Calculated properties

Calculations on Cd2YbGd in Fm-3m with r2SCAN yield a total magnetic moment per atom of 0.00 Bohr magnetons per atom. With r2SCAN+rVV10, we obtain for Bi2In6Ir in Amm2 a ħω_p of 4.26 eV, an rms Fermi velocity ⟨v_F²⟩^(1/2) of 6.45 ×10⁵ m/s, a bulk resistivity × electron mean free path of 19.2 ×10⁻¹⁶ Ω m², a ħω_p,min of 2.88 eV, a maximum plasma frequency of 5.25 eV and a product of resistivity and electron mean free path along the most favourable axis of 14.0 ×10⁻¹⁶ Ω m². With r2SCAN+U, we obtain for V6O7F5 in Pm a shortest V–O bond length of 1.84 Å and a shortest V–F bond length of 2.01 Å. With r2SCAN+rVV10, we obtain for C2H6Se2 in Fdd2 a me* along b of 0.20 m_e and a me*[001] of 2.1 m_e. Calculations on BiPd4 in Imma with r2SCAN yield a CIELAB lightness L* of 82, a colour parameter a* of 1, a CIE 1976 b* coordinate of 3 and a metric chroma C*ab of 3. Calculations on LiTlMnBr6 in P312 with r2SCAN+U+rVV10 yield a shortest Mn–Br bond length of 2.67 Å, a shortest Li–Br bond length of 2.68 Å and a shortest Tl–Br bond length of 2.79 Å. With r2SCAN, we obtain for AlSr4Si3 in Pmm2 a bulk modulus B0 of 42 GPa. With r2SCAN+U, we obtain for Cr3V(PO4)6 in P1 a Bader volume averaged over Cr sites of 6.5 Å³, a Bader volume averaged over V sites of 6.0 Å³, a Bader volume averaged over P sites of 2.8 Å³ and a Bader volume averaged over O sites of 15.1 Å³. Calculations on Sr4Ti4O11 in Amm2 with r2SCAN+U yield a (ρλ)_max (worst transport axis) of 56.8 ×10⁻¹⁶ Ω m² and a transport spin polarization of 100 %. With r2SCAN, we obtain for ScB2C in Pbam an electronic DOS at the Fermi energy of 0.20 per eV per atom. Calculations on CrBa2O4 in P2_1/c with r2SCAN+U yield a theoretical band gap of 1.97 eV. With r2SCAN, we obtain for Sc2ON in C2/c a spectral position of the reflectivity minimum of 430 nm and a reflectance at the local minimum of the reflection spectrum of 2 %. With r2SCAN, we obtain for Eu6OsO12 in R-3 an electronic DOS at the Fermi energy of 0.71 per eV per atom. With r2SCAN, we obtain for Tm2H4Se in R-3m a conduction-band effective mass of 0.56 m_e. Calculations on BiTeI (bismuth telluroiodide) in P3m1 with r2SCAN+rVV10 shifted to the HSE06 gap yield a theoretical excess of the optical onset over the energy gap of 0.08 eV, a photon energy at which the direct absorption coefficient reaches 10 μm⁻¹ of 2.21 eV, a direct absorption coefficient at 589 nm of 8.0 per μm and an ideal solar cell efficiency η (thickness L = 0.5 μm, direct absorption) of 26.1 %. With r2SCAN+rVV10, we obtain for Cs3CaGe2Br9 in P-3m1 a mean net atomic charge of Cs from Bader analysis of 0.87 e, a mean net atomic charge of Ca from Bader analysis of 1.53 e, a mean net atomic charge of Ge from Bader analysis of 1.03 e and a mean net atomic charge of Br from Bader analysis of -0.69 e.